DFT results

At the DFT-LDA level, ordered Ge$_{0.2}$Si$_{0.8}$C (I$\bar{4}$m2, No. 119) (remark: doubtful) shows a mean electron effective mass of 0.30 m_e.
According to GGA-PBE, sodium manganese dioxide (P$\bar{1}$, No. 2) (at 4.5 GPa) (remark: doubtful) has a mean electron effective mass of 1.45 m_e.
At the GGA-PBEsol level, Hg2Mg3S4Se (R3m) (remark: doubtful: the gap is so narrow that the bands may be inverted) shows a mean electron effective mass of 0.07 m_e.
At the GGA-PBE level, BaO$_{6}$Sc$_{2}$Sn (R3, No. 146) shows a mean electron effective mass of 0.54 m_e.
At the GGA-PBE level, La$_{2}$NiO$_{4}$ (Fmmm, No. 69) shows a mean electron effective mass of 0.59 m_e.
According to DFT-LDA, Se$_{2}$SnZn (R3m, No. 160) has a mean electron effective mass of 0.34 m_e.
At the GGA-PBEsol level, GeO$_{8}$SiZr$_{2}$ (I$\bar{4}$, No. 82) (-1.2% uniaxial strain along [001]) shows a mean electron effective mass of 1.69 m_e.
According to GGA-PBEsol, Al$_{3}$InN$_{6}$Sc$_{2}$ (Cm, No. 8) (-3% biaxial strain in the (001) plane) has a mean electron effective mass of 0.54 m_e.
At the r²SCAN level, paraelectric strontium bismuth tantalate (I4/mmm, No. 139) (at 2 GPa) shows a mean electron effective mass of 0.44 m_e.
At the DFT-LDA level, O$_{2}$SnZn (P4mm, No. 99) (remark: doubtful) shows a mean electron effective mass of 0.34 m_e.
At the GGA-PBE level, CaO$_{6}$PbTi$_{2}$ (P4/mmm, No. 123) (remark: doubtful) shows a mean electron effective mass of 0.63 m_e.
At the GGA-PBEsol level, Ca$_{2}$F$_{2}$O (Cmmm, No. 65) shows a mean electron effective mass of 0.61 m_e.
At the WC level, a 2D form of cadmium fluoride (+3% biaxial strain in its plane) shows a mean electron effective mass of 0.55 m_e.
At the GGA-PBE level, InN$_{3}$Sc$_{2}$ (P$\bar{3}$m1, No. 164) shows a mean electron effective mass of 0.53 m_e.
At the r²SCAN level, HfO$_{8}$Si$_{2}$Ti (Pmmm, No. 47) shows a mean electron effective mass of 0.90 m_e.
According to GGA-PBEsol, cadmium metastannate (C2/m, No. 12) has a mean electron effective mass of 0.12 m_e.
At the GGA-PBEsol level, ferroelectric lithium tantalate (R3c, No. 161) (+0.5% uniaxial strain along [11-20]) shows a mean electron effective mass of 0.93 m_e.
According to mBJ, Ag$_{6}$O$_{8}$SiW (R3, No. 146) has a mean electron effective mass of 0.60 m_e.
According to r²SCAN, O$_{8}$SiSn$_{2}$Ti (Cmm2, No. 35) has a mean electron effective mass of 1.51 m_e.
According to r²SCAN, B$_{2}$InN$_{6}$Sc$_{3}$ (C2, No. 5) has a mean electron effective mass of 0.44 m_e.
According to GGA-PBEsol, LaOH (Fddd) (at 12 GPa) has a mean electron effective mass of 0.49 m_e.
According to GGA-PBEsol, ordered AlP$_{0.5}$Sb$_{0.5}$ (R3m, No. 160) has a mean electron effective mass of 0.16 m_e.
At the GLLB-SC level, C$_{7}$GeSi$_{4}$ (P$\bar{6}$, No. 174) shows a mean electron effective mass of 0.15 m_e.
According to DFT-LDA, rock-salt RbH (Fm-3m) (-3% biaxial strain in the (001) plane, other dimensions held) has a mean electron effective mass of 0.43 m_e.